Computed values

Task: estimate the MS1 result for AlAs2In2N (space group I-4m2, tetragonal) (+0.5% biaxial strain in the (001) plane).
Answer: volume 22 A^3/atom

Task: estimate the GGA-PBEsol result for ordered Mg0.875Zn0.125O (space group Cmmm, orthorhombic).
Answer: volume 9 A^3/atom

Task: estimate the optPBE-vdW result for CTa2Zr (space group Cmmm, orthorhombic) (-1% biaxial strain in the (001) plane).
Answer: volume 16 A^3/atom

Task: estimate the GGA-PBEsol result for InSbS4 (space group C2/m).
Answer: volume 23 A^3/atom